Computed values

LiGeTe2 in P-1, (011) surface
functional: r2SCAN+rVV10
E$_{surf}$: 0.26 J m⁻²

orthorhombic Zn$_{3}$Cu$_{2}$Os in Cmmm, (511) facet
functional: r2SCAN
E$_{surf}$: 1.61 J m⁻²

trigonal MnW$_{6}$Nb$_{2}$ in P$\bar{3}$m1, (10$\bar{1}$0) facet
functional: r2SCAN
E$_{surf}$: 3.25 J m⁻²

orthorhombic cobalt(II) bromide in Pna2$_{1}$, (012) facet
functional: r2SCAN+rVV10
remark: perhaps lowered by a distortion
E$_{surf}$: 0.39 J m⁻²

trigonal Mg$_{8}$Bi$_{2}$Te$_{5}$ in P3m1, (11$\bar{2}$2) facet
functional: r2SCAN+rVV10
remark: perhaps lowered by a distortion
E$_{surf}$: 0.54 J m⁻²

monoclinic silver selenite in P2$_{1}$/c, (010) facet
functional: r2SCAN+rVV10
E$_{surf}$: 0.61 J m⁻²

triclinic RuGdO$_{4}$ in P$\bar{1}$, (010) facet
functional: r2SCAN
E$_{surf}$: 1.16 J m⁻²

trigonal iron diselenide in P$\bar{3}$m1, (0001) facet
functional: r2SCAN+rVV10
E$_{surf}$: 0.25 J m⁻²

rhombohedral BiPb$_{7}$Pd$_{8}$CoZr$_{8}$ in R3m, (01$\bar{1}$2) facet
functional: r2SCAN
E$_{surf}$: 1.36 J m⁻²

tetragonal BeCo$_{2}$ in I4/mmm, (110) facet
functional: r2SCAN
E$_{surf}$: 2.57 J m⁻²

rhombohedral Na$_{6}$Cd$_{2}$O$_{8}$ in R3m, (11$\bar{2}$0) facet
functional: r2SCAN
remark: perhaps lowered by a distortion
E$_{surf}$: 0.79 J m⁻²

orthorhombic MnTa$_{2}$B$_{4}$ in Immm, (114) facet
functional: r2SCAN
E$_{surf}$: 2.92 J m⁻²

cubic perovskite BaMoO3 in Pm-3m, (211) surface
functional: r2SCAN
E$_{surf}$: 1.37 J m⁻²

MnTe6O13 in R-3, (3-1-21) surface
functional: r2SCAN+U
E$_{surf}$: 0.39 J m⁻²

orthorhombic Mn$_{2}$ZnS$_{3}$ in Cmc2$_{1}$, (110) facet
functional: r2SCAN
E$_{surf}$: 0.53 J m⁻²

cubic Co$_{2}$ScGe in Fm$\bar{3}$m, (111) facet
functional: r2SCAN
E$_{surf}$: 1.91 J m⁻²

cubic PtPd$_{6}$Fe in Fm$\bar{3}$m, (111) facet
functional: r2SCAN
E$_{surf}$: 1.58 J m⁻²

triclinic bismuth tantalate, (1$\bar{2}$0) facet
functional: r2SCAN
E$_{surf}$: 0.81 J m⁻²

orthorhombic CoFe$_{2}$WP$_{2}$ in Pmn2$_{1}$, (120) facet
functional: r2SCAN
E$_{surf}$: 1.77 J m⁻²

orthorhombic HfTh$_{2}$O$_{6}$ in Pbcn, (010) facet
functional: r2SCAN
E$_{surf}$: 1.39 J m⁻²

orthorhombic TaRuNiO$_{6}$ in Cmmm, (010) facet
functional: r2SCAN+U
E$_{surf}$: 0.96 J m⁻²

cubic Be$_{4}$Ge$_{5}$As$_{6}$Po in F$\bar{4}$3m, (311) facet
functional: r2SCAN
E$_{surf}$: 0.92 J m⁻²

Mn3TiTc2O9 in Cc, (101) surface
functional: r2SCAN+U
E$_{surf}$: 1.33 J m⁻²

rhombohedral lithium scandate in R$\bar{3}$m, (0001) facet
functional: r2SCAN
remark: may be polar
E$_{surf}$: 2.85 J m⁻²